Computed values

Crystal	Symmetry	System	Functional	Electronic density of states near the Fermi level (within about 0.4 eV) [states/eV per atom]
Sn₂Si₅	R3m	antimony atom occupying a tin lattice site (site 1 of 4), 1 in 12	DFT-r2SCAN	0.161